First-principles data

compound & symmetry & method & remark & magnetization M [Bohr magnetons per atom] \\
\hline
bismuth tin sulfide Bi$_{3}$SnS$_{6}$ & No. 36 & r2SCAN+rVV10 & - & 0.0 \\
magnesium gallium fluoride MgGaF$_{5}$ & No. 2 & r2SCAN & - & 0.0 \\
thallium calcium chloride Tl$_{4}$CaCl$_{6}$ & No. 167 & r2SCAN+rVV10 & - & 0.0 \\
famatinite Cu$_{3}$SbS$_{4}$ & - & PBEsol & - & 0.0 \\
Al$_{15}$BiAg$_{16}$Se$_{8}$S$_{24}$ & No. 1 & r2SCANh & - & 0.0 \\
ZrS3 & P21/m & vdW-DF3-opt2 & - & 0.0 \\
B2 AlIr & - & PBEsol & - & 0.0 \\
lanthanum diantimonide (LaSb$_{2}$) & No. 64 & r2SCAN+rVV10 & - & 0.0 \\
ordered Ta$_{0.5}$Nb$_{0.5}$O$_{2}$ & No. 14 & HSE06 & - & 0.0 \\
ordered HgTe$_{0.2}$Se$_{0.8}$ & No. 156 & PBEsol & - & 0.0 \\
magnesium hafnate (MgHfO$_{3}$) & No. 148 & HSE06 & - & 0.0 \\
calcium tin oxide CaSn$_{3}$O$_{4}$ & No. 190 & r2SCAN & - & 0.0 \\
La5GeSe4 & I4/m & r2SCAN & - & 0.0 \\
tantalum vanadium carbide Ta$_{2}$VC$_{3}$ & No. 12 & r2SCAN & - & 0.0 \\
hafnium gallium antimonide Hf$_{2}$GaSb$_{3}$ & No. 115 & r2SCAN & - & 0.0 \\
gallium(III) sulfide (Ga$_{2}$S$_{3}$) & No. 166 & HSE06+D3 & - & 0.0 \\
ScNb2Si2 & P4/mbm & r2SCAN & - & 0.0 \\
Y-Ni-Al compound Y$_{2}$Ni$_{2}$Al & No. 71 & r2SCAN & - & 0.0 \\
Zr-Ru-Pd-Ga compound Zr$_{7}$RuPd$_{16}$Ga$_{8}$ & No. 225 & r2SCAN & - & 0.0 \\
cubic perovskite MoBaO$_{3}$ & No. 221 & r2SCAN+rVV10 & - & 0.0 \\
DyClF2 & Cmcm & optB86b-vdW & 4f moments left out & 0.0 \\
ZrNi4Sn & F-43m & r2SCAN & - & 0.1 \\
Mn$_{2}$O$_{4}$B & No. 14 & HSE06 & - & 0.0 \\
Li2ZnCl4 & Pnma & r2SCAN+rVV10 & - & 0.0 \\